DFT results

Ag3Cu2 (space group No. 99) | EAM (force field) | bulk modulus: 124 GPa